{"formula": "Sc3As2Te", "sg": "P63/mmc", "case": "Br atom occupying a Te lattice site, site fraction 1/8", "xc": "LDA", "DOS near EF (about ±0.4 eV) [states/eV per atom]": 0.330}
{"formula": "vanadium platinum selenide (VPt2Se6)", "sg": "P-31m", "xc": "LDA", "DOS near EF (about ±0.4 eV) [states/eV per atom]": 0.546, "spin polarization near the Fermi level [%]": 59.05, "maximum local spin moment [μB]": 1.561}
{"formula": "Y2PtCu4Ga3 intermetallic", "sg": "P-4m2", "xc": "BEEF-vdW", "DOS near EF (about ±0.4 eV) [states/eV per atom]": 0.530}
{"formula": "scandium zirconium nitride (ScZrN)", "sg": "P3m1", "xc": "r²SCAN+D3(BJ)-ATM", "DOS near EF (about ±0.4 eV) [states/eV per atom]": 0.693}